{"formula": "Sr2CdPSb", "sg": "Cmc21", "xc": "PET-OMat-S (machine-learned potential)", "formation energy [eV per atom]": -0.87}